Computed values

Task: estimate the PBEsol result for Ag₂CuGd₃O₆ (C2/m, monoclinic).
Answer: enthalpy of formation -2.26 eV/atom

Q: What does r2SCAN+SOC give for Al₃PtWTi (Amm2, orthorhombic)?
A: The enthalpy of formation is -0.51 eV/atom.

Q: What does HSE06 give for Ir₆SiGe (I4̄2m, tetragonal)?
A: The enthalpy of formation is -0.36 eV/atom.

Q: What does PET-OMAD-S (machine-learned potential) give for TiHfGe₂Si₂ (C2, monoclinic)?
A: The enthalpy of formation is -0.55 eV/atom.